Simulation summary

SevenNet-l3i5 (machine-learned potential) predicts that Y6SiGe5 (C2) has a lowest ω_opt(Γ) (< 0 if imaginary) of 70.70 1/cm.
r2SCAN gives Ti5W4Ir (P4/mmm) a lowest ω_opt(Γ) (< 0 if imaginary) of 45.65 1/cm.
PET-OMat-S (machine-learned potential) gives Zr2Ti2B3 (C2/m) a lowest ω_opt(Γ) (< 0 if imaginary) of 146.5 1/cm.
LDA gives Sr2CdH6 (P-3m1) a lowest ω_opt(Γ) (< 0 if imaginary) of -211.1 1/cm.